Calculated properties

HSE06 on r2SCAN geometries run on non-crystalline In-Ga oxide of metal composition In:Ga = 1:1, In atom (bonded to 6 O; 2.73 Å from the defect) at interstitial H (charge +1; as a hydroxyl; nearest metals In at 2.7 Å, In at 2.7 Å, In at 2.7 Å, Ga at 3.0 Å and In at 3.3 Å) (remark: such values missed their lab check, which had only other elements; a learned potential made the glass) finished: QCC C_Q for In-115 = 153 MHz